Computed values

Q: What does DFT (PBE) give for the (11-20) surface of Nb2CN (space group P3m1) (9.8 Å film) (remark: doubtful: it includes the strain energy of another functional's geometry)?
A: The surface energy per unit area is 1.47 J/m².

Q: What does vdW-DF-C09 give for a B dopant on a Si site in alpha-quartz SiO₂ (1 out of 9) (remark: doubtful: it includes the strain energy of another functional's geometry)?
A: The substitution energy is 3.32 eV.

Task: estimate the PBE+D3(BJ) result for WMoO₄ (space group P6̄m2) (remark: doubtful).
Answer: low-frequency dielectric constant 10.9

Q: What does DFT (PBE) give for Pb₂HfZrO₆ (space group R3m) (remark: doubtful)?
A: The mh* (harmonic average over directions) is 0.926 m0.

Q: What does DFT-LDA give for NaYO₂ (112̄0) (space group R3̄m) (5.1 Å thick layer)?
A: The theoretical Eg (direct) is 1.881 eV.

Task: estimate the r2SCAN meta-GGA result for ThGa₂ (space group P6/mmm) (-0.75% biaxial strain in the (0001) plane) (remark: doubtful).
Answer: near-Fermi-level density of states (DOS, window half-width ≈ 0.4 eV) 0.275 states/eV per atom

Q: What does DFT-LDA give for diamond cubic Si (001) (space group Fd3̄m) (slab thickness 12.3 Å, H-passivated)?
A: The E_vac − E_CBM is 4.10 eV.

Task: estimate the DFT (PBEsol) result for ZrTiSn2 (space group Pmn21) (remark: without LO-TO splitting).
Answer: top zone-centre optical mode 247 cm⁻¹

Task: estimate the DFT (PBE) result for Cd₄TeS₃ (space group P4̄3m).
Answer: highest Γ-point phonon frequency of the simulation cell 248.4 cm⁻¹ and CdTe–CdS mixing energy (F4̄3m endmembers as reference) 30.52 meV/atom

Q: What does r2SCAN meta-GGA give for PtCuTe₂ (space group P4/mmm)?
A: The mean atomic volume is 21.0 Å³ per atom.

Task: estimate the PET-OMat-S (machine-learned potential) result for CdHgSeTe (space group P3m1).
Answer: VRH shear modulus G 12.99 GPa, Hill-averaged Young's modulus 34.91 GPa, elastic stiffness constant C11 54.62 GPa, elastic stiffness constant C12 30.79 GPa, elastic stiffness constant C13 24.71 GPa and elastic stiffness constant C33 66.49 GPa

Task: estimate the DFT (PBE) result for the (11-20) surface of AgScS2 (space group R3m) (5.6 Å film).
Answer: theoretical energy band gap 1.60 eV

Task: estimate the DFT (PBEsol) result for RuNiSi₄ (101) (space group P4/mmm) (12.7 Å thick layer).
Answer: vacuum work function 5.04 eV

Q: What does DFT (PBE) give for a sheet of CoCl2?
A: The VBM depth below vacuum is 6.17 eV.

Task: estimate the DFT (PBEsol) result for the (110) surface of Ag2Cd (space group Immm) (9.8 Å film) (remark: doubtful: it includes the strain energy of another functional's geometry).
Answer: surface energy per unit area 0.90 J/m²

Task: estimate the optB86b-vdW result for Ta4C5 (space group I4/m).
Answer: near-Fermi-level density of states (DOS, window half-width ≈ 0.2 eV) 0.379 states/eV per atom